tetragonal SrPd₂InSi (P4/nmm), neutral Sr monovacancy (V_Sr), 30-atom cell, from the pure elements by PET-OMat-S (machine-learned potential) → formation enthalpy 2.91 eV
Sb₂S₃ (antimony trisulfide), neutral Sb monovacancy (V_Sb) (site 2 of 2) in a sheet, 30-atom cell by SOGGA → theoretical widest gap in the density of states around EF 0.725 eV, theoretical energy gap between occupied and unoccupied states 0.000 eV
trigonal Co₆PdNi (P3m1) by SevenNet-0 (machine-learned potential) (remark: without LO-TO splitting) → highest Γ-point phonon frequency 301 1/cm
Al4InGaP4As2 (Cm) by r²SCAN → hole effective mass (harmonic mean over directions) 0.295 m_0, energy of mixing ΔE_mix (reference states: In₅GaP₄As₂ and Al₅GaP₄As₂, both in space group Cm) 5.529 meV atom⁻¹
tetragonal LaCoBC (P4/nmm) by PET-OMat-S (machine-learned potential) → isotropic shear modulus μ (Hill approximation) 51.20 GPa, polycrystalline Young's modulus (Hill) 135.1 GPa, elastic constant C11 199.8 GPa, elastic constant C12 102.2 GPa, elastic constant C13 80.20 GPa, elastic constant C33 196.2 GPa
rhombohedral Ti₂V₂C₃N(112̄0) (R3̄m), 5.9 Å film by SevenNet-l3i5 (machine-learned potential) → surface energy σ 2.89 J/m2
orthorhombic ordered Mg₀.₇₅Zn₀.₂₅O (Imm2) by r²SCAN → ΔEf -2.58 eV atom⁻¹
monoclinic NbMoSe₄ (C2/m), 2D slab, 2 layers by rVV10 → electronic density of states near the Fermi level (within about 0.2 eV) 0.657 states/eV per atom
fluorite-type PtIn₂, Rh incorporated on the In sublattice (Rh_In), 1 in 16 by HSE (remark: doubtful) → electronic density of states near the Fermi level (within about 0.4 eV) 0.286 states/eV per atom
monoclinic FePO₄ (iron phosphate) (C2), Ge incorporated on the P sublattice (Ge_P), 1 in 4 by DD-RSH-CAM → theoretical widest gap in the density of states around EF 4.346 eV, theoretical energy gap between occupied and unoccupied states 2.774 eV, total magnetic moment per cell 1 μB, largest atomic spin magnetic moment 4.250 μB
α-zirconium monosilicide(110), 9.9 Å film by SG4 → electronic density of states near the Fermi level (within about 0.2 eV) 0.453 states/eV per atom
triclinic Na₃LiH₁₂Si₈O₂₄ (P1) by DD-r2SCANH → theoretical band-gap energy 9.74 eV
orthorhombic Y₂ScNiCu₂Al₃ (Amm2), neutral Al interstitial (Alᵢ), 36-atom cell, from the pure elements by r²SCAN → formation enthalpy 1.16 eV
stillwellite-type strontium borophosphate, neutral He at an interstitial site (Heᵢ), 24-atom cell, from the pure elements by GGA-PBEsol → formation enthalpy 0.86 eV
RhCu3Ga3 (P63/m), (0001) surface, 4.1 Å film by HISS → work function φ 4.45 eV
monoclinic Hf₄Zr₄C₇N (Cm), neutral Hf monovacancy (V_Hf) (site 3 of 4), 48-atom cell, from the pure elements by BEEF-vdW (remark: doubtful: it includes the strain energy of another functional's geometry) → formation enthalpy 9.45 eV
trigonal GaB₃N₃P(112̄0) (P3m1), 7.2 Å film by HSE → theoretical direct band gap 1.610 eV
Ca6Sc2N2Bi3Sb (C2) by optB88-vdW (remark: doubtful: it includes the strain energy of another functional's geometry) → ΔEf -1.34 eV atom⁻¹
monoclinic CoPd₃Si₄ (Pm), Au incorporated on the Co sublattice (Au_Co), 1 in 4 by r²SCAN → lattice parameter a 5.510 Å, lattice constant b 3.421 Å, unit cell dimension c 6.049 Å, mean dopant-site bond length (CN = 6) 2.557 Å, atomic volume change ΔΩ/Ω0 2.573 %
monoclinic Bi₃SbSe₃Te₃ (Cm), neutral F at an interstitial site (Fᵢ), 30-atom cell by mBEEF (remark: doubtful: the moment doesn't fit the electron count, so bands are partly filled on this k-mesh) → total magnetic moment per cell 0.557 μB, largest atomic spin magnetic moment 0.065 μB
monoclinic La₃NPBi(010) (P2₁/m), 8.6 Å film by HSE (remark: doubtful: it includes the strain energy of another functional's geometry) → surface energy σ 0.91 J/m2
Y5NiPb3 (P63/mcm), neutral Pb-on-Y antisite (8-fold site), 36-atom cell, from the pure elements by r2SCAN+rVV10 → formation enthalpy 1.35 eV
trigonal SbSeBr (antimony selenobromide) (P3m1) by SCAN+rVV10 → atomic volume 29.8 Å³ per atom
Sr2TiSnO6 (Fm-3m) by rigid-ion Morse (force field) → atomic volume 12.7 Å³ per atom
orthorhombic Li₅NBr₂ (Immm) by optB88-vdW (remark: doubtful: it includes the strain energy of another functional's geometry) → ΔEf -1.23 eV atom⁻¹
L12 Fe₃Pt, Sb incorporated on the Fe sublattice (Sb_Fe), 1 in 24 by DFT-LDA (remark: doubtful: the cells may differ in a second way, such as a distortion that only some of them made, so their differences needn't come from the stated change) → electronic density of states near the Fermi level (within about 0.4 eV) 1.254 states/eV per atom, electron spin polarization in an energy window around EF -32.19 %, total magnetic moment per cell 61.46 μB, largest atomic spin magnetic moment 2.692 μB
rhombohedral GaSF (R3m), 2D slab, 4 layers by HISS (remark: doubtful: the k-mesh, or the interpolation on it, may be too coarse) → work function φ 3.06 eV
orthorhombic Sc₂Mn₂SiGe (Pmn2₁) by HSE (remark: not the ground state) → electronic density of states near the Fermi level (within about 0.4 eV) 0.381 states/eV per atom, electron spin polarization in an energy window around EF -60.82 %, largest atomic spin magnetic moment 4.172 μB, energy of mixing ΔE_mix (reference states: ScMnSi and ScMnGe, both in space group Pnma) -0.402 meV atom⁻¹
hexagonal Mo₂Ga₂C (P6₃/mmc) by r2SCAN+rVV10 → electronic density of states near the Fermi level (within about 0.4 eV) 0.385 states/eV per atom
tetragonal ordered La₇In₀.₅Al₀.₅ (P4/mmm), neutral In on the La site (In_La) (site 3 of 5), 32-atom cell by HSE → electronic density of states near the Fermi level (within about 0.4 eV) 1.073 states/eV per atom
trigonal CaMgCu₂P₂(112̄0) (P3̄m1), 3.9 Å film by GGA-PBEsol → surface energy σ 1.05 J/m2
trigonal YScPd₂Ga₂(101̄0) (P3̄m1), 11.4 Å film by WC → electronic density of states near the Fermi level (within about 0.2 eV) 0.791 states/eV per atom